Computed values

[r2SCAN] Ba2BiNbO6 in C2/m: density of states effective mass for electrons = 0.66 m_0, effective density of states in the conduction band at room temperature = 1.4e+19 per cm³, energy separation between the two lowest conduction bands = 0.21 eV, hole mass = 0.43 m_0, effective hole mass for density of states calculations = 0.84 m_0, effective density of states in the valence band at room temperature = 1.9e+19 per cm³
[r2SCAN+rVV10] C4H8CuO6 in P-1: density of states effective mass for electrons = 19 m_0, effective density of states in the conduction band at room temperature = 2.1e+21 per cm³, separation between the lowest conduction band and the next one of the same spin = 0.00 eV, hole mass = 35 m_0, effective hole mass for density of states calculations = 19 m_0, effective density of states in the valence band at room temperature = 2.2e+21 per cm³